First-principles data

WCa<sub>2</sub>SrN<sub>4</sub> (space group #61) by DFT-r2SCAN => r2SCAN E<sub>g</sub> w/o SOC 3.03 eV
Rh2O3(II)-type Al<sub>2</sub>O<sub>3</sub> by DFT-r2SCAN => r2SCAN E<sub>g</sub> w/o SOC 6.57 eV; vs observed: Al2O3 (sapphire, R-3c): band gap = 9.0 eV
CdLaNaBr<sub>6</sub> (space group #163) by DFT-r2SCAN => r2SCAN E<sub>g</sub> w/o SOC 3.98 eV
AcBr<sub>3</sub> (space group #176) by DFT-r2SCAN => r2SCAN E<sub>g</sub> w/o SOC 4.59 eV